{"formula": "diamond (carbon)", "case": "Ni in an interstitial position", "xc": "r2SCAN with HSE06 band edges", "remark": "further charges may be stable", "number of unpaired electrons (q = +1)": 1, "number of unpaired electrons (q = 0)": 0.00}
{"formula": "Ba2O6TiV", "sg": "No. 139", "case": "(110) slab, terminated by Ba2O2 over TiVO4, from the bulk band edges", "xc": "r2SCAN+U", "ionization potential [eV]": 2.2}